Within HSE, an Al(Hf)-Al(Hf) pair in monoclinic HfO2 [P21/c] (charge -1, spin 1/2, about C1 symmetry, nucleus: Hf with 7 O at 2.09 to 2.24 Å, 3.38 Å from the atom with the most spin) (remark: this charge is never the stable one; the isotropic part lacks core polarization) is found to have a hafnium-177 hyperfine interaction tensor eigenvalue closest to zero of -4.20 MHz, a principal component of A(¹⁷⁷Hf) with the second-largest magnitude of -4.34 MHz and a ¹⁷⁷Hf principal hyperfine coupling constant (largest in magnitude) of -4.81 MHz.